First-principles data

1. trigonal ScGaCu₂O₄ (#164), superlattice period 1 + 1: DFT-PBEsol mean electronic dielectric constant ε∞ 6.064, κph(300 K) perpendicular to the c axis 11.67 W m⁻¹ K⁻¹, orientationally averaged refractive index in the long-wavelength limit 2.463